[rev-vdW-DF2] SiI3 adsorbed on Ni-terminated δ-Ni2Si(100) (axes b < a < c) (remark: some starts fell apart, so it may be short-lived): net charge of the adsorbed species by Bader analysis = 0.01 e, work function change upon adsorption at one adsorbate per 1.05 nm² = -0.07 eV, highest harmonic vibrational frequency of the adsorbate = 385 cm^-1
[r²SCAN+rVV10] atomic Cl adsorbed on bare wurtzite ZnO(10-10), coverage 0.75 per nm² (remark: a self-trapped state could be lower; the gap nearly closes, so it's sensitive to the cell and method): net charge of the adsorbed species by Bader partitioning = -0.62 e, change in vacuum level on adsorption = 0.44 eV, absolute Hirshfeld spin moment of the adsorbate = 0.00 μB
[rev-vdW-DF2] SiCl₂N(CH₃)₂/NiSi(111) with mixed Ni/Si termination: net charge of the adsorbed species by Bader analysis = -0.26 e, work function change upon adsorption at one adsorbate per 1.16 nm² = -0.42 eV, highest harmonic vibrational frequency of the adsorbate = 3053 cm^-1
[r²SCAN+rVV10] HF adsorption complex on clean Cu(111), coverage 1.14 per nm², intact: net charge of the adsorbed species by Bader partitioning = -0.05 e, ΔWF on adsorption = 0.15 eV
[rev-vdW-DF2] CCHCHCO adsorbed on the Ru (0001) facet: net charge of the adsorbed species by Bader analysis = -1.08 e, work function change upon adsorption at one adsorbate per 1.02 nm² = -0.22 eV, highest harmonic vibrational frequency of the adsorbate = 3067 cm^-1
[rev-vdW-DF2] CCHCHCHC adsorbed on the Pt (111) facet: net charge of the adsorbed species by Bader analysis = -0.26 e, work function change upon adsorption at one adsorbate per 1.29 nm² = -0.76 eV, highest harmonic vibrational frequency of the adsorbate = 3090 cm^-1
[r²SCAN+rVV10] InCl₃ adsorbate on dimerized Si₀.₅Ge₀.₅(100), 2×1 reconstruction, every dimer atom carrying exactly one H, coverage 0.82 per nm², intact (remark: one random arrangement of the alloy; at best metastable, as a reacted form is lower in r2SCAN+rVV10): net charge of the adsorbed species by Bader partitioning = -0.17 e, change in vacuum level on adsorption = 0.74 eV
[r²SCAN+rVV10] SiH₂I₂ adsorbed on a bare anatase TiO₂(101) slab, coverage 0.86 per nm², intact (remark: at best metastable, as a reacted form is lower in r2SCAN+rVV10): net charge of the adsorbed species by Bader partitioning = 0.12 e, change in vacuum level on adsorption = -0.60 eV
[r²SCAN+rVV10] (benzene)(1,3-cyclohexadiene)ruthenium adsorbed on W(110), with half a layer of O in threefold hollows (2×1), coverage 0.88 per nm², intact (remark: at best metastable, as a reacted form is lower in r2SCAN+rVV10): net charge of the adsorbed species by Bader partitioning = 0.09 e, ΔWF on adsorption = -0.88 eV
[r²SCAN+rVV10] SiMe4 adsorbed on β-Si3N4(0001) with 6.0 F and 6.0 NH per nm², coverage 0.67 per nm², intact: net charge of the adsorbed species by Bader partitioning = 0.03 e, change in vacuum level on adsorption = -0.07 eV
[r²SCAN+rVV10] N₂ precursor or reactant on a fluorinated monoclinic ZrO₂(-111) surface with 18.0 fluorine atoms per nm², coverage 0.75 per nm², intact (remark: the surface is metastable, as it has a lower form): net charge of the adsorbed species by Bader partitioning = 0.02 e, change in vacuum level on adsorption = -0.15 eV
[r²SCAN+rVV10] 1,2,4-triazole adsorbed on α-cristobalite SiO2(101) with 4.9 single silanols per nm², coverage 0.61 per nm², intact: net charge of the adsorbed species by Bader partitioning = 0.08 e, change in vacuum level on adsorption = -0.28 eV
[r²SCAN+rVV10] SiMe3(NMe2) adsorbed on GaN(0001), with NH2 on three in four of the top Ga atoms and NH3 on the rest, coverage 0.95 per nm², intact (remark: the slab has an unscreened polarization field): net charge of the adsorbed species by Bader partitioning = 0.00 e, change in vacuum level on adsorption = -0.25 eV
[rev-vdW-DF2] CH₃C(CH₂)CH₂/TiN(100) with mixed N/Ti termination: net charge of the adsorbed species by Bader analysis = -0.56 e, work function change upon adsorption at one adsorbate per 1.07 nm² = 0.21 eV, highest harmonic vibrational frequency of the adsorbate = 3082 cm^-1
[rev-vdW-DF2] Hf(N(CH3)2)3N adsorbed on Hf/N-terminated HfN(100) (remark: the program warned about an electronic state): net charge of the adsorbed species by Bader analysis = -1.31 e, work function change upon adsorption at one adsorbate per 1.54 nm² = 0.33 eV, highest harmonic vibrational frequency of the adsorbate = 3013 cm^-1
[rev-vdW-DF2] Mo(PF₃)₅ on Si-terminated tetragonal MoSi₂(112) with 15.7 preadsorbed Si atoms/nm², 1.65 nm² cell (remark: the surface itself rearranges; the layer rearranges into a lower form than its reference; the search may have missed a lower arrangement of the layer; the layer is metastable): net charge of the adsorbed species by Bader analysis = -0.42 e, adsorption-induced work function shift Δφ = 0.76 eV, highest harmonic vibrational frequency of the adsorbate = 876 cm^-1
[r²SCAN+rVV10] tricarbonyl(1,3-cyclohexadiene)ruthenium adsorbed on bare α-MoO3(010), coverage 0.77 per nm², intact (remark: the gap nearly closes, so it's sensitive to the cell and method): net charge of the adsorbed species by Bader partitioning = 0.19 e, change in vacuum level on adsorption = -0.78 eV
[rev-vdW-DF2] Nb(N(CH₃)₂)2 on the Si termination of NbSi₂(10-12): net charge of the adsorbed species by Bader analysis = -0.46 e, work function change upon adsorption at one adsorbate per 1.53 nm² = -1.03 eV, highest harmonic vibrational frequency of the adsorbate = 3018 cm^-1
[r²SCAN+rVV10] SiMe4 adsorbed on Si(111), with one H on each top Si atom, coverage 0.87 per nm², intact: net charge of the adsorbed species by Bader partitioning = -0.01 e, change in vacuum level on adsorption = -0.05 eV
[rev-vdW-DF2] SiClI2 adsorbed on Si/Ti-terminated C54-TiSi2(131) (axes a < b < c) (remark: some starts fell apart, so it may be short-lived): net charge of the adsorbed species by Bader analysis = -0.75 e, work function change upon adsorption at one adsorbate per 1.11 nm² = 0.43 eV, highest harmonic vibrational frequency of the adsorbate = 481 cm^-1
[rev-vdW-DF2] O atom adsorbed on the Al-terminated Al₃Ti(110) surface: net charge of the adsorbed species by Bader analysis = -1.65 e, work function change upon adsorption at one adsorbate per 1.4 nm² = -0.03 eV, highest harmonic vibrational frequency of the adsorbate = 586 cm^-1
[r²SCAN+rVV10] SiH2I2 adsorbed on Ir(111), with a quarter layer of O in fcc hollows (2×2), coverage 0.98 per nm², intact (remark: at best metastable, as a reacted form is lower in r2SCAN+rVV10): net charge of the adsorbed species by Bader partitioning = 0.60 e, ΔWF on adsorption = 0.32 eV
[rev-vdW-DF2] Mo(321) with adsorbed cyclo-CCCHCHCHCH: net charge of the adsorbed species by Bader analysis = -1.57 e, work function change upon adsorption at one adsorbate per 1.11 nm² = -0.40 eV, highest harmonic vibrational frequency of the adsorbate = 3068 cm^-1
[r²SCAN+rVV10] BuNH2 adsorbed on bare RuO2(110), coverage 0.85 per nm², intact (remark: the slab's magnetism is unchecked; the slab's magnetism is probably much exaggerated): net charge of the adsorbed species by Bader partitioning = 0.28 e, ΔWF on adsorption = -1.07 eV, absolute Hirshfeld spin moment of the adsorbate = 0.00 μB